1. CdSiAsN (space group I212121): r²SCAN near-Fermi-level density of states (DOS, window half-width ≈ 0.4 eV) 0.051 states/eV per atom
2. CuPt-ordered GaAs₀.₅Sb₀.₅: GGA-PBEsol (remark: without LO-TO splitting) highest optical phonon frequency at Γ 249 cm-1
3. monoclinic Al₂S₃ (space group C2/m, #12): r2SCAN+D3(BJ) cell volume per atom 22.3 Å3/atom
4. monoclinic HfO₂ (space group P2₁/c, #14), -2.4% axial strain in the [100] direction: GGA-PBEsol elastic strain energy 4.760 meV per atom, uniaxial stress (+ tensile, − compressive) -5.219 GPa
5. orthorhombic Cs₂Ag₂ZnHgSe₄ (space group C222, #21): r²SCAN effective mass of electrons 0.19 m0
6. tetragonal Sr₂ZnGa₃Al₄ (space group P-4m2, #115): DFT-LDA theoretical bandgap 0.00 eV
7. monoclinic PbLa₂TiO₆ (space group P2₁/c, #14): r²SCAN reciprocal of the direction-averaged inverse hole effective mass 0.853 m0
8. Nb2ZrTiN4 (space group P3m1): GGA-PBEsol stiffness matrix element C33 603.4 GPa, stiffness matrix element C44 123.0 GPa, Poisson's ratio νH in the Hill approximation 0.276, isotropic aggregate VP 8.303 km/s, aggregate shear-wave velocity VS 4.621 km/s, Debye temperature (elastic) 700.1 K
9. SrZnO2 (space group R-3m), -1% biaxial strain in the (10-10) plane: r²SCAN a-axis length 3.834 Å, unit cell dimension c 17.70 Å, density 4.134 g/cc, average nearest-neighbor distance 1.930 Å, shortest center-to-vertex distance in the Sr coordination polyhedron 2.509 Å, maximum first-shell bond length around strontium 2.524 Å
10. LiMoOsAl (space group F-43m): GGA-PBEsol (remark: without LO-TO splitting) highest optical phonon frequency at Γ 476 cm-1
11. rhombohedral B₂AsSb (space group R3m, #160), [1-100] axis strained by +3%, remaining dimensions unchanged: GLLB-SC theoretical bandgap 0.88 eV
12. rhombohedral Ta₂W₃Ti₂ (space group R-3m, #166), same cell size and shape as Ta₂W₃Mo₂: r²SCAN near-Fermi-level density of states (DOS, window half-width ≈ 0.2 eV) 1.178 states/eV per atom
13. rhombohedral Al₃PO₇ (space group R3m, #160): AM05 effective mass of electrons 0.43 m0
14. MgP2 (space group I4122): DFT-LDA stiffness matrix element C13 38.07 GPa, stiffness matrix element C33 107.4 GPa, stiffness matrix element C44 30.50 GPa, Poisson's ratio νH in the Hill approximation 0.310
15. tetragonal Co₈Al₃C (space group P422, #89): PET-OMat-S (machine-learned potential) formation enthalpy 0.14 eV per atom
16. Pb2Fe2OS2F2 (space group I4/mmm): PET-OMat-S (machine-learned potential) (remark: without LO-TO splitting) highest optical phonon frequency at Γ 519 cm-1
17. tetragonal Ga₂AlSb₃ (space group I-4m2, #119): AM05 cell volume per atom 29.4 Å3/atom
18. monoclinic Li₃Ag₂AuF₆ (space group C2/m, #12): GGA-PBEsol (remark: doubtful) reciprocal of the direction-averaged inverse hole effective mass 0.853 m0
19. cubic ZrFeRhGa (space group F-43m, #216), at a pressure of 3 GPa: DFT-LDA near-Fermi-level density of states (DOS, window half-width ≈ 0.2 eV) 0.169 states/eV per atom, average electron speed at the Fermi level 2.921 10⁵ m/s
20. rhombohedral Lu₂NO (space group R-3m, #166): GGA-PBEsol intrinsic resistivity at 300 K 11.6 μΩ·cm
21. Ba2SnBi (space group P4/mmm): PET-OMat-S (machine-learned potential) max. Γ phonon freq. (computed cell) 110.9 cm-1
22. tetragonal ordered Ta₀.₅Nb₁.₅Se (space group P4mm, #99), (001) biaxial strain, ε = -1.5%: r2SCAN+D3(BJ) wavenumber of the lowest-lying optical phonon at the Brillouin zone centre (negative if imaginary) 48.09 cm-1
23. monoclinic CrBiO₄ (space group C2/c, #15): r2SCAN+rVV10 formation enthalpy -1.74 eV per atom
24. Ca2YAuO6 (space group Fm-3m): LDA (VWN) theoretical Eg (direct) 2.081 eV